Computed values

Task: estimate the r2SCAN+rVV10 result for a free-standing fluorite (Fm-3m) CeO2(110) slab with 9 cation layers (bare) (remark: not checked against measurements).
Answer: surface stress along the cell's 5.43 Å edge (positive if tensile) -0.58 N/m, surface stress perpendicular to the cell's 5.43 Å edge (positive if tensile) 3.56 N/m and magnitude of the shear surface stress along the cell's 5.43 Å edge 0.01 N/m